Computed values

Formula & Space group & Case & Method & Remark & Electron affinity χ [eV] \\
\hline
Ca3Zn2As4 & C2/m & (010) surface, 4.1 Å film & DFT (PBEsol) & - & 3.0 \\
InSb3S2Te4 & P1 & ultrathin sheet, 1L & r2SCAN+D3(BJ) & doubtful & 4.8 \\
PtTeSe4 & - & neutral Pt-on-Se antisite (next to 2 Pt and 1 Te) in a sheet, 36-atom cell & HSEsol & doubtful & 4.6 \\
In5Ga3Te2Se6 & Cm & sheet, 1 layer & HSE12s+SOC & doubtful & 3.9 \\